crystal & space group & case & method & result \\
\hline
beta-W-type InNb$_3$ & - & point defect $\mathrm{Ta_{Nb}}$, 1/24 substitution & DFT (r2SCAN) & substitution energy E$_{sub}$ 0.12 eV \\
Al$_2$AgPtTi$_2$ & P$\bar{6}$m2, #187 & - & PET-OMat-S (machine-learned potential) & lowest zone-center optical phonon frequency (negative if imaginary) 76.17 cm-1 \\
Li2TeF6 & P312 & - & SevenNet-l3i5 (machine-learned potential) & average volume per atom 12.8 Å³ per atom \\
Al$_2$Ga$_4$PSb$_4$As & P1, #1 & - & PET-OMat-S (machine-learned potential) & Hill shear modulus 31.67 GPa; polycrystalline Young's modulus (Hill) 78.61 GPa; highest Gamma-point phonon wavenumber of the calculated cell 336.4 cm-1; excess enthalpy over a mechanical mixture of R3 Ga$_4$Al$_2$PAs$_5$ and R3 Ga$_4$Al$_2$PSb$_5$ 2.316 meV atom⁻¹; Poisson's ratio (Voigt–Reuss–Hill average) 0.241; calculated Vickers hardness (empirical relation) 4.783 GPa \\
Y3Fe4B4C3 & I4/mmm & - & DFT (PBEsol) & formation enthalpy -0.40 eV atom⁻¹ \\
ordered Hf$_{0.5}$Zr$_{1.5}$CS & P3m1, #156 & point defect $\mathrm{Se_{S}}$ (next to 3 Hf and 3 Zr), 1/8 substitution & DFT (r2SCAN) & length of lattice vector a 3.421 angstrom; cell parameter along the c axis 12.20 angstrom; average of the 6 shortest interatomic distances from the doping site 2.727 angstrom; per-atom volume change ΔV/V$_0$ 0.851 % \\
Sc2ZnAl & P4/mmm & (110) surface, 4.7 Å film & PET-MAD-S 1.6 (machine-learned potential) & surface energy per unit area 1.46 J m-2 \\
In$_3$Se & R$\bar{3}$m, #166 & (11$\bar{2}$0) surface plane, 9.8 Å thick film & DFT (PBEsol) & mean nearest-neighbour (NN) spacing 2.874 angstrom; geometric slab thickness excluding atomic radii 7.920 angstrom; shortest interatomic distance d$_{min}$ 2.765 angstrom \\